* a shorted capacitor of polar (Pca21) Hf0.5Zr0.5O2 (001) between RuAl(110) electrodes, 8 cation planes thick, ordered alloy, CsCl-type RuAl strained to fit the film, abrupt single-domain model, polarization counted from cubic fluorite, with 1/2 O removed and 1/2 N added for each outermost cation at its top interface: LDA on r²SCAN+rVV10 geometries (remark: not checked against measurements; such voltages were far off in lab checks, mostly with the wrong sign) built-in voltage Vbi (top minus bottom electron barrier, D = 0) 0.01 V
* a shorted capacitor of polar (Pca21) Hf0.5Zr0.5O2 (001) between Mo(110) electrodes, 8 cation planes thick, ordered alloy, bcc Mo strained to fit the film, abrupt single-domain model, polarization counted from cubic fluorite, with 1/2 O added and 1/2 H added for each outermost cation at its top interface: TASK on r²SCAN+rVV10 geometries (remark: not checked against measurements; such voltages were far off in lab checks, mostly with the wrong sign) built-in voltage Vbi (top minus bottom electron barrier, D = 0) 0.13 V
* a shorted capacitor of polar (Pca21) Hf0.5Zr0.5O2 (111) between Ru(0001) electrodes, 6 cation planes thick, ordered alloy, hcp Ru strained to fit the film, abrupt single-domain model, polarization counted from cubic fluorite, with Mg in place of all the outermost cations and 1 O removed for each outermost cation at its top interface: LDA on r²SCAN+rVV10 geometries (remark: not checked against measurements; such voltages were far off in lab checks, mostly with the wrong sign) built-in voltage Vbi (top minus bottom electron barrier, D = 0) 0.73 V
* hexagonal wurtzite AlN(0001) slab between the Ti-terminated (111) surfaces of two TiN electrodes shorted together, 8 cation planes thick, rock-salt TiN strained to fit the film, abrupt single-domain model, with 1/3 N removed for each outermost cation at its top interface: PBEsol on r²SCAN+rVV10 geometries (remark: not checked against measurements; sensitive to spin; such voltages were far off in lab checks, mostly with the wrong sign) built-in voltage Vbi (top minus bottom electron barrier, D = 0) -0.75 V